Computed values

compound & space group & case & theory & remark & result \\
\hline
P overlayer of adatoms on Al-terminated Ni$_2$Al$_3$(10$\bar{1}$1) & - & periodic surface cell of 1.21 square nanometres & rev-vdW-DF2 & - & surface work function at 10.8 adsorbates/nm² 5.28 eV; mean atoms-in-molecules (Bader) net charge per adsorbate at 10.8 per square nanometre -0.86 e; surface work function at 12.4 adsorbates/nm² 5.16 eV; mean atoms-in-molecules (Bader) net charge per adsorbate at 12.4 per square nanometre -0.68 e; surface work function at 13.2 adsorbates/nm² 5.18 eV; mean atoms-in-molecules (Bader) net charge per adsorbate at 13.2 per square nanometre -0.71 e \\
NbAs & I41md & free-standing 0.69 nm thick (100) film, 4 atomic layers, with 2.4 F atoms/nm² adsorbed in an ordered layer on the top face & PBEsol on rescaled r²SCAN geometries & this method missed its lab check on elements' work functions & WF (avg. of top and bottom faces) 4.52 eV \\
cubic Ir & No. 225 & isolated 3.11 nm thick (111) slab, thickness: 14 atomic layers, adsorbate: N (ordered, top side only), coverage: 7.8 atoms/nm² & r2SCAN & this method missed its lab check on elements' work functions; the adsorbed layer is unstable against desorbing as molecules & WF (avg. of top and bottom faces) 5.89 eV \\
ScAl & Pm-3m & free-standing 0.24 nm thick (110) film, 1 atomic layer & RPBE on rescaled r²SCAN geometries & this method missed its lab check on elements' work functions; the relaxation wasn't fully converged & work function 4.02 eV \\